DFT results

2H-AlN, C–O defect pair (C_N–O_N), in its lowest form at each charge by DD-r2SCAN (remark: the pair may not be bound; not checked against measurements) → relaxation volume in charge state +2 with the Fermi level at the valence band maximum 4.2 Å³, defect relaxation volume in charge state +2 at E_F = E_CBM 18.3 Å³, change in formation energy per unit tensile biaxial strain in the (001) plane for charge state +2 with the Fermi level at the valence band maximum 74 meV/%, strain derivative of the defect formation energy for uniaxial stress along [100] (tensile strain positive), charge state +2, E_F at the VBM, minimum over defect orientations 2 meV/%, formation energy change per unit tensile strain under [100] uniaxial stress, highest value over orientations, q = +2, E_F at the valence band maximum 66 meV/%
reaction Mo(N(CH3)2)2* + H* → Mo(N(CH3)2)* + HN(CH3)2* on Mo(111) by r2SCAN+rVV10//rev-vdW-DF2 (remark: the same calculation in rev-vdW-DF2 missed its lab check; a lower minimum lies just before the saddle) → E_a relative to separately adsorbed reactants 1.61 eV
substitutional Ru on the Ti site in amorphous Ru50Ti50, mean over sites by PBEsol on r2SCAN geometries (remark: the same calculation in r2SCAN missed its lab check; a learned potential made the glass; only 1 site gave a value; sites were chosen for an easy hop of the host's atom) → activation energy of the vacancy hop relative to that of Ti itself (difference in barriers minus vacancy binding) 0.37 eV
the first transition state in the aqueous cleavage of the Si-N bond of Si(NH2)3-N(SiH3)2 (a cluster model of silicon nitride) by H2PO4⁻, 3 further explicit waters, etchant at 1 mol/L, associative path; at this point: Si-O forms by ωB97M-V/SMD//B3LYP-D4 → Wiberg bond order (WBO) of the silicon–nitrogen bond to the leaving group 0.76, partial charge on the central Si from IAO population analysis 1.71 e, IAO charge on the leaving N -1.31 e, Si-O Wiberg bond order (forming bond) 0.22
the reaction CH3N(CH3)CH2CHN(CH3)CH3* + O* → CH3N(CH3)CHCHN(CH3)CH3* + OH* on Co(0001) by rev-vdW-DF2 (remark: this method missed its lab check) → E_a relative to separately adsorbed reactants 1.12 eV
diamond cubic Si, Al–Co defect pair (Al_Si–Co_i), charge 0, C3v symmetry, atom: the defect's Al, with 4 Si and 1 Co as neighbours by DFT (r2SCAN) (remark: further local modes may be missing) → Einstein frequency along the stiffest axis (all other atoms fixed) 423 cm⁻¹, middle principal Einstein frequency of the atom with the rest of the lattice held fixed 290 cm⁻¹, lowest vibrational wavenumber from the single-atom partial Hessian (all other atoms frozen) 290 cm⁻¹, Einstein frequency along the stiffest axis (all other atoms fixed, 64-site supercell) 429 cm⁻¹
free pair of neutral helium and lanthanum atoms, lowest electronic state found, relative to the separate atoms by scalar-relativistic r2SCAN (remark: not checked against measurements; r2SCAN's free La atom has a configuration that isn't the lowest in CCSD(T)) → potential energy of interaction with the atoms 1.2 Å apart 13.92 eV, potential energy of interaction with the atoms 1.3 Å apart 9.732 eV, potential energy of interaction with the atoms 1.4 Å apart 6.766 eV, potential energy of interaction with the atoms 1.5 Å apart 4.661 eV, potential energy of interaction with the atoms 1.6 Å apart 3.179 eV, potential energy of interaction with the atoms 1.8 Å apart 1.447 eV
Cr adatom on a free-standing InSe monolayer containing a single top-layer Se vacancy, where it lands from above, in a periodic sheet of 63 atoms by r2SCAN+rVV10 → highest occupied molecular orbital (HOMO) energy with respect to the vacuum on the atom's side of the sheet -5.16 eV, lowest unoccupied molecular orbital (LUMO) energy with respect to the vacuum on the atom's side of the sheet -4.06 eV
reaction RuCp2* → Ru(cyclo[CCHCHCHCH])(Cp)* + H* on Ru(0001) by harmonic transition-state theory on RPBE//rev-vdW-DF2 → 300 °C reverse rate constant per site at unit coverages, log10(k/s⁻¹) -3.9, log10 of the reactive sticking probability at 300 °C -8.8
reaction SiN(CH3)2* + H* → HN(CH3)2* + Si* on Si-terminated C49-TiSi2(021) (axes a < c < b) by rev-vdW-DF2 (remark: not checked against measurements) → energy of reaction with all species adsorbed separately 0.41 eV
the gas-phase dissociative electron attachment e⁻ + NbO(OH)2 → NbO(OH)⁻ + OH by PBE0-D3(BJ)//ωB97X-D3(BJ) (remark: not checked against measurements; a ground state's spin is unsure) → E_th (thermochemical, 0 K) 4.10 eV
clean (110) facet of W, reaction MoF6 → MoF5* + F* at a full inhibitor layer of trimethoxy(propyl)silane (bound by Si(nPr)(OMe)3 → SiC5H13O2* + CH2O* + ½ H2; 2.0 per nm²), less one molecule per cell,, 1.48 nm² cell by rev-vdW-DF2//r2SCAN+rVV10 (remark: not checked against measurements; other bonds change too; the reference layer relaxed to a lower form) → reaction energy from the separated reactants to the adsorbed products -4.22 eV
gas-phase dissociative electron attachment e⁻ + EtCpH → C5H5 (SMILES [C]1=CC=CC1) + C2H5⁻, parent molecule: 1-ethylcyclopentadiene by ωB97M-V//ωB97X-D3(BJ) (remark: not checked against measurements) → E_th (thermochemical, 0 K) 4.80 eV
gas-phase dissociation ZnMe(NHMe)⁺ → Zn(NHMe)⁺ + CH3 by ωB97M-V//ωB97X-D3(BJ) (remark: not checked against measurements; a ground state's spin is unsure) → dissociation energy at 0 K 3.16 eV
F at the Σ5 (210)[001] symmetric tilt grain boundary in fcc Rh, one solute atom per 0.81 nm² by RPBE (remark: only its sign in r2SCAN was checked against measurements) → Rice-Wang change in cleavage work per impurity atom (negative when embrittling), impurity at its minimum-energy site on either cleaved surface -2.95 eV
m-HfO2, Au interstitial defect (Au_i), charge 0, spin 1/2, about C1 symmetry, nucleus: Hf with 7 O at 2.03 to 2.29 Å, 4.39 Å from the atom with the most spin by DD-PBE0 on HSE06 geometries (remark: hardly checked against measurements for such a metal; this charge is never the stable one; the isotropic part lacks core polarization) → isotropic hyperfine coupling constant of ¹⁷⁷Hf 29.2 MHz, ¹⁷⁷Hf dipolar HFC A_dip (A∥ = A_iso + 2A_dip) 1.53 MHz
amorphous InGaZnO4, In atom (bonded to 6 O; 3.92 Å from the defect) at an O vacancy holding two H (charge +2; as one H on metal and a hydroxyl; the missing O was bonded to 2 Ga and 1 Zn; nearest metals Ga at 1.8 Å, Ga at 1.9 Å, Zn at 2.5 Å, Zn at 3.9 Å and Ga at 3.9 Å) by DFT (r2SCAN) (remark: not checked against measurements; a learned potential made the glass; without the cell's charged background, about 0.2 eV higher per unit of positive charge; with the core hole its sign may differ) → ΔE_B(In 1s, initial state) with respect to the pristine-film In average 0.47 eV, initial-state In 1s core-level binding energy shift relative to the same atom in the defect-free structure 0.16 eV
amorphous GaZnO_x (Ga/Zn = 2/1), O atom (bonded to 3 Ga; 3.82 Å from the defect) at an O vacancy (charge +2; the missing O was bonded to 3 Ga; nearest metals Ga at 2.0 Å, Ga at 2.2 Å, Ga at 2.4 Å, Zn at 3.1 Å and Ga at 3.1 Å) by DFT (r2SCAN) (remark: such values missed their lab check; a learned potential made the glass) → ¹⁷O quadrupolar coupling constant C_Q 6.26 MHz, η (EFG) 0.20
silicon substituted for nickel at the (101) twin boundary in MnP-structured NiSi, 0.99 solute atoms per nm² by LAK + Landauer transport (remark: the same calculation in r2SCAN missed its lab check on pure metals' clean boundaries; a lower structure may exist; may not be converged) → solute-induced increase in specific grain boundary resistance -0.15 fΩ m², areal resistance 1.60 fΩ m², electron reflection coefficient R (mean) 49.7 %, conductance per area from the Landauer formula 0.3107 ×10¹⁵ S/m²
clean TiN(100), MoCl5 adsorbed on a full inhibitor layer of methanethiol (bound by MeSH → CH3S* + ½ H2; 6.2 per nm²), less one molecule per cell,, 1.78 nm² cell by transition-state theory on optB88-vdW//r2SCAN+rVV10 (remark: not checked against measurements; it binds more strongly between the inhibitors; its electronic state is in doubt; the adsorbed precursor is ionized, so this holds only at about one per cell; with estimated vibrations) → activation energy of non-dissociative desorption at 400 °C (Arrhenius) 1.21 eV, decadic logarithm of the molecular desorption rate constant in s⁻¹ at 250 °C 5.1, decadic logarithm of the molecular desorption rate constant in s⁻¹ at 400 °C 7.8, decadic logarithm of the molecular desorption rate constant in s⁻¹ at 550 °C 9.4
aqueous oxidation of the Si-Sb bond of SiH2(OH)-SbH2 (a cluster model of antimony-doped silicon) by H2O2, 3 further explicit waters, etchant at 1 mol/L, an alternative to the lowest path found, one-step oxidation by DLPNO-CCSD(T)/CBS//B3LYP-D4 plus ωB97M-V/SMD solvation (remark: this method missed its lab check) → activation free energy at 25 °C (largest rise from the reactants or any earlier minimum) 98.3 kJ mol⁻¹
Mo/W(7 ML)/Mo heterostructure with all layers bcc (110), listed from the bottom up, strained by up to 0.4%, close-packed rows parallel by PBEsol + Landauer transport (remark: the same calculation in r2SCAN missed its lab check on sharp joins of pure metals; an idealized interface) → areal resistance 0.401 fΩ m², electron reflection coefficient R (mean) 32.4 %, conductance per area from the Landauer formula 0.8067 ×10¹⁵ S/m²
4H-SiC (space group P63mc), interstitial W, 4H polytype, charge +1, spin 1/2, about C3v symmetry, nucleus: W with 6 C at 2.19 to 2.31 Å and 6 Si at 2.21 to 2.55 Å, part of the defect and with the most spin by r2SCAN on HSE06 geometries → Voronoi atomic spin population ρ 0.516 electrons
amorphous TiO2 with 4.1 OH per nm², reaction O-H* + HfCl4 → O-HfCl3* + HCl at a full inhibitor layer of ethanol (bound by EtOH + OH* → C2H5O* + H2O; 4.1 per nm²), less one molecule per cell,, 1.46 nm² cell by optB88-vdW//r2SCAN+rVV10 (remark: not checked against measurements; one patch of a glass that a learned potential made) → E(separated products) − E(separated reactants) -0.61 eV
amorphous InZnO_x (In/Zn = 1/5), Zn atom (bonded to 4 O; 2.90 Å from the defect) at an O vacancy (charge +2; the missing O was bonded to 4 Zn; nearest metals Zn at 1.7 Å, Zn at 2.1 Å, Zn at 2.9 Å, Zn at 2.9 Å and Zn at 3.0 Å) by DFT (r2SCAN) (remark: such values missed their lab check; a learned potential made the glass) → ⁶⁷Zn NMR quadrupolar coupling parameter C_Q 27.6 MHz, η (EFG) 0.66
molecule of O2 occupying an interstice in an amorphous oxide of In and Ga in the atomic ratio 1:5, at a site beside a void where it rests at charge 0 as a triplet O2 molecule, with O bonded to no metal, and O bonded to no metal, Fermi level at the conduction band minimum, against O2 gas by HISS (remark: a learned potential made the glass; not checked against measurements, and a related check on crystals missed; without dispersion; one site in one model) → formation energy of the defect in the 0 charge state 1.10 eV, formation energy of the defect in the -1 charge state -0.27 eV, formation energy of the defect in the -2 charge state -1.24 eV
Si2ON2 (space group Cmc21), Ge on Si's site, with the pure elements as reservoirs by rev-vdW-DF2 with HSE06 band edges (remark: not checked against measurements) → midgap formation energy 3.01 eV, energetically most favorable charge state, Fermi level halfway between VBM and CBM 0.00 e
clean Si(001)-2×1, strained by +3.0% in its plane, with its top layer of As, reaction 2 As (top layer) → As2(g) + a dimer vacancy (desorption of a group V dimer) at the two atoms of one dimer (bare As and bare As), 2.51 nm² cell by RPBE//r2SCAN+rVV10 (remark: not checked against measurements; for the first to leave a perfect terrace) → reaction energy to the separated products 5.26 eV
Rh_5 supported on α-cristobalite SiO2(101) with Si-CH3 groups at a coverage of 4.9 nm⁻², lowest form found, unreacted with the surface by DFT-PBEsol (remark: the same calculation in r2SCAN+rVV10 missed its lab check; rests on an intact structure that is metastable against reacting with the surface) → ΔE per atom relative to bulk metal 2.92 eV, average binding energy per atom of the supported cluster, free-atom reference (positive = bound) 3.75 eV, fragmentation energy, N → 3 + 2 atoms, both fragments adsorbed 4.07 eV
α-GaN, As–Ga defect pair (As_N–Ga_i), charge +3, atom: N with 5 Ga at 1.98 to 2.11 Å, 2.0 Å from the defect by HSE06 ΔSCF on r2SCAN geometries (remark: such values missed their lab check) → N 1s core-level shift relative to the perfect crystal 1.82 eV
antipolar orthorhombic (Pbca) ZrO2 with Y on 6.25% of the cation sites and compensating vacancies on 1.56% of the O sites, clamped to the polar phase's (001) plane at -1% biaxial strain, in its own lowest orientation, one quasi-random Zr30Y2O63 cell by DFT (r2SCAN) (remark: not checked against measurements) → smallest pseudocubic lattice constant 5.037 Å, intermediate pseudocubic lattice constant 5.149 Å, longest edge of the pseudocubic cell 5.243 Å
Mo(NtBu)2(NMe2)2 adsorbed on hydroxylated α-Al2O3(0001), with 15.3 bridging OH per nm², coverage 0.73 per nm², intact by r2SCAN+rVV10 (remark: not checked against measurements) → adsorption energy, defined as E(adsorbate/surface) − E(surface) − E(free adsorbate) -1.08 eV